Simulation summary

At the DFT-PBEsol level, a W_U center in O₃U (space group P2₁2₁2₁) (1 out of 8) shows a theoretical width of the largest electronic gap close to EF of 1.916 eV and a theoretical gap between the highest occupied and lowest unoccupied levels of 1.916 eV. Measurements on undoped O3U (phase not stated) find a band gap of 2.3 eV.
According to HSEsol, AlMoNTi (space group P6₃mc) has an electronic density of states near the Fermi level (within about 0.4 eV) of 0.435 states/eV per atom.
According to DFT-PBEsol, the (001) surface of C₂UW (space group Pnma) (16.5 Å thick film) has a WF of 4.9 eV.
According to HSEsol, Ca₂O₅W (space group C2) has a theoretical lowest direct bandgap of 5.329 eV.
According to BEEF-vdW, a Fe_Pt center in Pt₂Rh₂Ti₃ (space group C2/m) (1 out of 8) (remark: doubtful: it includes the strain energy of another functional's geometry) has a substitution energy of 1.5 eV.
According to DFT-r2SCAN, Ni₃Si₈Ti (space group C2/m) has an electronic density of states near the Fermi level (within about 0.4 eV) of 0.359 states/eV per atom.
At the SOGGA level, a neutral Va_V center (site 2 of 3) in SeTe₇V₃W (space group R3m) (36 atoms/cell) (remark: doubtful: the cells may differ in a second way, such as a distortion that only some of them made, so their differences needn't come from the stated change) shows an electronic density of states near the Fermi level (within about 0.4 eV) of 0.513 states/eV per atom, a spin polarization near the Fermi level of 5.31 % and a total spin magnetic moment of the cell of 6.238 Bohr magnetons.
At the DFT-PBEsol level, the (100) surface of GdOCl (space group P4/nmm) (3.9 Å film) shows a magnetic moment of 2.3 μB/atom.